DFT results

TaNi<sub>3</sub>, (0001) thin film, about 13 Å thick | HSE06 | density of states N(E) averaged over approximately E<sub>F</sub> ± 0.2 eV: 0.300 states/eV per atom
Pt<sub>2</sub>ZnGe<sub>2</sub> (space group P-3m1, no. 164), (0001)-oriented surface, 10.3 Å film | PBEsol | density of states N(E) averaged over approximately E<sub>F</sub> ± 0.2 eV: 0.223 states/eV per atom
ScAu<sub>8</sub>Ag<sub>2</sub> (space group C2/m, no. 12), (100)-oriented surface, 21.4 Å film | PBEsol | density of states N(E) averaged over approximately E<sub>F</sub> ± 0.2 eV: 0.284 states/eV per atom
YNbAsO (space group P4/nmm, no. 129), (100)-oriented surface, 3.9 Å film | r2SCAN | density of states N(E) averaged over approximately E<sub>F</sub> ± 0.2 eV: 0.535 states/eV per atom
Au<sub>4</sub>Ag<sub>3</sub>Al (space group P4/mmm, no. 123), (110)-oriented surface, 6.3 Å film | optB88-vdW (remark: doubtful) | density of states N(E) averaged over approximately E<sub>F</sub> ± 0.2 eV: 0.315 states/eV per atom
Mg<sub>3</sub>Pd<sub>3</sub>Ga<sub>2</sub> (space group Cmcm, no. 63), (001)-oriented surface, 13.1 Å film | PBEsol | density of states N(E) averaged over approximately E<sub>F</sub> ± 0.2 eV: 0.355 states/eV per atom
NbCoAl (space group Pnma, no. 62), (100)-oriented surface, 12.1 Å film | r2SCAN | density of states N(E) averaged over approximately E<sub>F</sub> ± 0.2 eV: 0.848 states/eV per atom
TiNbAl<sub>6</sub> (space group C2/m, no. 12), (010)-oriented surface, 7.6 Å film | r2SCAN | density of states N(E) averaged over approximately E<sub>F</sub> ± 0.2 eV: 0.563 states/eV per atom